With r2SCAN meta-GGA, we obtain for BaNd2MnSeS4 in I4/mcm, tetragonal a bulk modulus of 61 GPa. Calculations on YSc2Au3Sb4 in I-42d, tetragonal with r2SCAN+rVV10 yield a bulk modulus of 92 GPa.